Calculated properties

Calculations on BeInSiN3 (space group Cc, #9) with r²SCAN yield a volume of 10.3 Å3/atom.